Calculated properties

Q: What does GGA-PBEsol give for Ag diffusion along the Σ5 (210)[001] symmetric tilt grain boundary in fcc Ir (remark: the same calculation in r2SCAN missed its lab check)?
A: The segregation energy referenced to the solute's lowest-energy site in bulk Ir (negative values favor segregation) is -0.98 eV.

Q: What does GGA-PBEsol give for In diffusion along the coincidence interface of Ir(111) with O-terminated α-quartz SiO2(0001) (matched at 13:4 surface cells, rotated by 13.9°, SiO2 strained by -0.4% and -0.4%) (remark: the same calculation in r2SCAN missed its lab check; an idealized interface; metastable, as the host can rebuild around the defect)?
A: The segregation energy referenced to the solute's lowest-energy site in bulk Ir (negative values favor segregation) is -2.07 eV.

Q: What does GGA-PBEsol give for P diffusion along the coincidence interface of Ir(111) with N-terminated TiN(111) (matched at 16:13 surface cells, rotated by 13.9°, TiN strained by 0.8% and 0.8%) (remark: the same calculation in r2SCAN missed its lab check; an idealized interface)?
A: The segregation energy referenced to the solute's lowest-energy site in bulk Ir (negative values favor segregation) is -2.58 eV.

Task: estimate the RPBE result for O interface diffusion at the Ir(111) ∥ β-Si3N4(0001) CSL interface (matched at 25:3 surface cells, rotated by 30°, Si3N4 strained by 3.2% and 3.2%) (remark: the same calculation in r2SCAN missed its lab check; an idealized interface; metastable, as the host can rebuild around the defect; some host atoms leave their sites in the lowest form).
Answer: segregation energy referenced to the solute's lowest-energy site in bulk Ir (negative values favor segregation) -3.60 eV

Task: estimate the GGA-PBEsol result for Cl diffusion along the coincidence interface of Ir(111) with N-terminated wurtzite AlN(000-1) (matched at 4:3 surface cells, rotated by 30°, AlN strained by 1% and 1%) (remark: the same calculation in r2SCAN missed its lab check; an idealized interface).
Answer: segregation energy referenced to the solute's lowest-energy site in bulk Ir (negative values favor segregation) -2.90 eV

Q: What does RPBE give for F diffusion along the coherent interface of Ir(111) with Ru(0001) (matched at 1:1 surface cells, rotated by 0°, Ru strained by 0.5% and 0.5%) (remark: the same calculation in r2SCAN missed its lab check; an idealized interface)?
A: The segregation energy referenced to the solute's lowest-energy site in bulk Ir (negative values favor segregation) is -0.30 eV.